Computed values

[GGA-PBEsol] SrPbH2O2ClBr [#156], [11-20] axis strained uniaxially by +1.6%: hole effective mass (harmonic mean over directions) = 1.803 m0, strain-induced change in total energy = 0.535 meV/atom, uniaxial stress (tension positive) = 0.651 GPa
[AM05] B7N2P5 [I-4m2]: hole effective mass (harmonic mean over directions) = 0.309 m0
[GGA-PBEsol] CsInMo2O8 [#164], [11-20] axis strained uniaxially by -2.4% (remark: doubtful): hole effective mass (harmonic mean over directions) = 3.235 m0
[r²SCAN] ordered Cd0.25Mg0.75S0.625Te0.375 [#156]: hole effective mass (harmonic mean over directions) = 0.384 m0
[rev-vdW-DF2] PF3 [#40] (remark: doubtful): hole effective mass (harmonic mean over directions) = 6.168 m0
[r²SCAN] In2TiF6 [P-3m1]: hole effective mass (harmonic mean over directions) = 1.857 m0
[GGA-PBEsol] ordered Mg0.25Cd0.25Zn0.5S [#121], (001) in-plane biaxial strain of +1.5%: hole effective mass (harmonic mean over directions) = 0.513 m0, strain-induced change in total energy = 1.839 meV/atom, ⟨σ_∥⟩ (tension positive) = 0.981 GPa
[HSE] CaTl2Se2O8 [#166] (remark: doubtful): hole effective mass (harmonic mean over directions) = 2.100 m0
[rev-vdW-DF2] ordered In0.75Ga0.25Se0.75S0.25 [#160], +2.4% [11-20]/[0001] shear strain (remark: doubtful: the gap is so narrow that the bands may be inverted): hole effective mass (harmonic mean over directions) = 0.095 m0
[HSE] Ca2Al2O5 [Ima2], at 2 GPa (remark: doubtful): hole effective mass (harmonic mean over directions) = 1.228 m0
[GLLB-SC] Cd5ZnSTe5 [Pmm2]: hole effective mass (harmonic mean over directions) = 0.219 m0
[MS-PBEl] Ba3SrNb2O9 [#164] (remark: doubtful): hole effective mass (harmonic mean over directions) = 1.849 m0
[vdW-DF2] MgTiO3 [#99] (remark: doubtful): hole effective mass (harmonic mean over directions) = 1.443 m0
[MGGAC] SbS2 [#12]: hole effective mass (harmonic mean over directions) = 0.565 m0
[r²SCAN] NaLi2YP2 [P-3m1]: hole effective mass (harmonic mean over directions) = 0.321 m0
[r²SCAN] Ag3BiGa2Se6 [#82] (remark: doubtful): hole effective mass (harmonic mean over directions) = 1.030 m0